HSE06 hybrid DFT gives ordered Cs₀.₄Li₀.₆Br (C2/m, No. 12) an a of 15.78 Å, a lattice constant b of 4.394 Å, a unit cell dimension c of 10.15 Å, a crystallographic density D_x of 3.568 g/cm^3, a mean nearest-neighbour distance of 2.758 Å and a cell angle beta (conventional cell) of 114.9 deg.
r2SCAN meta-GGA predicts that the point defect Ga_Zn (site 1 of 3) in CdSe₆Zn₅ (C222, No. 21) (1-in-10 replacement) has an a of 5.779 Å, a lattice constant b of 17.27 Å, a unit cell dimension c of 5.797 Å, an average distance from the dopant site to its 4 nearest neighbors of 2.550 Å and a ΔV/V (per-atom volumes) of 1.860 %.
r2SCAN meta-GGA gives the point defect Sb_Hg in HgMgS₃Zn (C2, No. 5) (1-in-5 replacement) an a of 5.610 Å, a lattice constant b of 17.56 Å, a unit cell dimension c of 3.966 Å, an average distance from the dopant site to its 4 nearest neighbors of 2.770 Å and a ΔV/V (per-atom volumes) of 1.726 %.
r2SCAN meta-GGA predicts that the point defect Rh_Ag in chalcopyrite AgAlS₂ (I4̄2d, No. 122) (1-in-10 replacement) has an a of 5.705 Å, a unit cell dimension c of 10.35 Å, an average distance from the dopant site to its 4 nearest neighbors of 2.447 Å and a ΔV/V (per-atom volumes) of -0.838 %.
r2SCAN meta-GGA gives Al substituting for Au in Nb3AuN (R-3m) (1 in 7) an a of 5.992 Å, a unit cell dimension c of 7.352 Å, an average distance from the dopant site to its 12 nearest neighbors of 2.973 Å and a ΔV/V (per-atom volumes) of -0.105 %.
r2SCAN meta-GGA predicts that the point defect Li_Pd (site 3 of 3) in Pd₅Ti₄Zn (P4/mmm, No. 123) (1-in-20 replacement) has an a of 2.818 Å, a unit cell dimension c of 18.93 Å, an average distance from the dopant site to its 12 nearest neighbors of 2.769 Å and a ΔV/V (per-atom volumes) of -0.022 %.
HSE06 hybrid DFT gives GaAlBAs3 (Imm2) an a of 3.764 Å, a lattice constant b of 3.778 Å, a unit cell dimension c of 16.54 Å, a crystallographic density D_x of 4.691 g/cm^3, a mean nearest-neighbour distance of 2.300 Å and a minimum interatomic distance of 2.193 Å.
HSE06 hybrid DFT gives the point defect B_Ga (site 2 of 7) in ordered Ga₀.₈₇₅Al₀.₁₂₅P (Cm, No. 8) (7.14% B doping) an a of 12.85 Å, a lattice constant b of 3.813 Å, a unit cell dimension c of 13.20 Å, an average distance from the dopant site to its 4 nearest neighbors of 2.095 Å and a ΔV/V (per-atom volumes) of -3.405 %.
r2SCAN meta-GGA predicts that HfNb₂Ta₂ (R3̄m, No. 166) has an a of 4.744 Å, a unit cell dimension c of 14.41 Å, a crystallographic density D_x of 12.88 g/cm^3, a mean nearest-neighbour distance of 2.799 Å and a minimum interatomic distance of 2.678 Å.
r2SCAN meta-GGA predicts that the point defect Zn_In in Ag₅In₂Sn (Pmmm, No. 47) (12.5% Zn doping) has an a of 4.148 Å, a lattice constant b of 4.250 Å, a unit cell dimension c of 8.797 Å, an average distance from the dopant site to its 12 nearest neighbors of 2.955 Å and a ΔV/V (per-atom volumes) of -1.438 %.
r2SCAN meta-GGA predicts that La₆MnRu₁₁Sb₁₂ (Cmm2, No. 35) has an a of 6.472 Å, a lattice constant b of 19.41 Å and a unit cell dimension c of 10.41 Å.
r2SCAN meta-GGA predicts that CaAu2Zn2Ga2 (R-3m) has an a of 4.367 Å and a unit cell dimension c of 24.46 Å.
r2SCAN meta-GGA predicts that the point defect Zn_Al in AlN (F4̄3m, No. 216) (1-in-27 replacement) has an a of 4.378 Å, an average distance from the dopant site to its 4 nearest neighbors of 2.003 Å and a ΔV/V (per-atom volumes) of 0.556 %.
r2SCAN meta-GGA predicts that AlInS₃ (P6₃/mmc, No. 194) has an a of 3.939 Å and a unit cell dimension c of 15.34 Å.
GGA-PBEsol predicts that Ag₅Al₃Sr₂ (C222, No. 21) has an a of 6.145 Å, a lattice constant b of 6.163 Å and a unit cell dimension c of 11.50 Å.
r2SCAN meta-GGA gives the point defect Nb_Bi in Bi₂O₆Sr (P3̄1m, No. 162) (25% Nb doping) an a of 5.535 Å, a unit cell dimension c of 5.331 Å, an average distance from the dopant site to its 6 nearest neighbors of 2.006 Å and a ΔV/V (per-atom volumes) of -2.465 %.